Calculated properties

Q: What does HISS give for an O dangling bond (backed by one Si) with added CH3 near the interface of SiO2 on the polar faces of 4H-SiC (3.3 Å into the amorphous SiO2 from interface 1, the Si face, (0001), of 4H-SiC against SiO2) (remark: one site in one model; a lower structure may be missing; the same calculation in HSE06 missed its lab check)?
A: The +2/0 CTL referenced to the 4H-SiC VBM is 1.02 eV.